First-principles data

According to ωB97X-D3(BJ), gaseous W(CO)5(py) (name: pentacarbonyl(pyridine)tungsten) has a largest ∠C–W–N of 180 deg.